First-principles data

Compound  Case  Theory  Remark  Ga 2p3/2 core-level binding energy (CLBE, from the surface's pre-adsorption vacuum level, aligned to one measured peak) [eV]
bare (110) face of GaAs  surface Ga atom (bonded to 3 As, and to Cl of the adsorbate; 0.3 Å below the adsorbate-free surface's top heavy atom) beside the adsorbed product of the step TiCl4 → TiCl3* + Cl*, areal coverage of 0.74 per square nanometer  r2SCAN ΔSCF on r2SCAN+rVV10 geometries  its lab check passed, but had no case like this; its calibration, in a metal, may not carry over; the product may have lower forms  1121.95